TaVC2 in R-3m, (10-14) surface / r2SCAN / electron work function 3.91 eV
(010) Bi2TeZr3 surface in Cmcm / r2SCAN / electron work function 3.93 eV
(110) NiPdSi2 surface in Pmc21, no spin / r2SCAN / electron work function 4.78 eV
(110) LaO4Sc2 surface in Cmcm / r2SCAN+rVV10 / electron work function 3.22 eV
(113) CoGa8Sm2 surface in P4/mmm, no spin / r2SCAN / electron work function 3.96 eV
(110) Cd2Hg surface in I4/mmm / r2SCAN+rVV10 / electron work function 3.99 eV
(101) Au4HfMg surface in C2/m / r2SCAN / electron work function 4.52 eV
Ti2Cr2C3 in C2/m, (001) surface / r2SCAN / electron work function 4.28 eV
tricopper silicide (Cu3Si) in P63/mmc, (21-30) slab / r2SCAN / electron work function 4.62 eV
(110) FeB-type zirconium monosilicide surface / r2SCAN / electron work function 3.67 eV
(012) N2NbSm surface in Pnma / r2SCAN / electron work function 2.57 eV
(110) Co5Ga3 surface in Cmmm / r2SCAN / electron work function 4.59 eV